compound  system  method  remark  average Sb nearest-neighbor distance [Å]  deviation of the antimony position from the ideal site [Å]  ⟨dNN⟩ of the replaced atom in the pure host [Å]
Sb-doped Si₃Ge (P-4m2, 1.56% of Ge sites substituted, 1.9×10²⁰ cm⁻³)  ordered alloy, periodic neutral dopants on -42m-symmetry sites, pristine r2SCAN cell  DFT-r2SCAN  not checked against measurements  2.568  0.00  2.396